| formula | case | functional | remark | E(adsorbed products) − E(separated reactants) [eV] | overall energy change of reaction from isolated reactants to isolated products [eV] |
|---|---|---|---|---|---|
| amorphous Al2O3 with 7.2 OH/nm² | reaction O-H* + MoOF4 → O-MoOF3* + HF at a full inhibitor layer of acetylacetone (enol) (bound by Hacac + OH* → C5H7O2* + H2O; 3.6 per nm²), less one molecule per cell,, cell footprint 1.11 nm² | r2SCAN+rVV10 | not checked against measurements; one patch of a glass that a learned potential made; the slab has a lower form | -1.42 | -0.94 |